First-principles data

Calculations on strontium iodide [No. 62] with r2SCAN yield a formation energy of -1.96 eV/atom. Measurements on SrI2 (Pbca) find a formation enthalpy of -566.7 kJ/mol (298 K).
Calculations on thallium(I) molybdate [No. 5] with r2SCAN yield a formation energy of -1.68 eV/atom.
With PBE, we obtain for LaScS3 [Pnma] a formation energy of -2.07 eV/atom.
With r2SCAN+U, we obtain for Ba3FeOsO7 [No. 107] a formation energy of -2.36 eV/atom.